Calculated properties

According to r²SCAN+rVV10 shifted to the HSE06 gap, AuK4ICl2 [#10] has a n∞ of 1.79, an electronic contribution to the dielectric constant of 3.19, an index of refraction n for 589 nm light of 1.86, a long-wavelength Δn of 0.021, a birefringence value (Δn) at λ = 589 nm of 0.039 and an Abbe number Vd of 15.